First-principles data

Formula	System	Method	Remark	Result
Al at the Mo(110)/TiN(111) coincidence interface with Ti-terminated TiN	one solute atom per 0.98 nm², matched at 14:13 surface cells, rotated by 0.8°, TiN strained by 0.2% and -2.7%	DFT-r2SCAN	not checked against measurements; an idealized interface, with no sites tried inside the TiN	free-surface segregation energy from a substitutional site in bulk Mo (negative if bound) (solute on the Mo fracture surface) -0.78 eV
P at the Σ13 (510) symmetric tilt grain boundary about [001] in bcc Mo	one solute atom per 0.76 nm²	DFT-r2SCAN	not checked against measurements	free-surface segregation energy from a substitutional site in bulk Mo (negative if bound) (solute at its most stable site on either fracture surface) -3.45 eV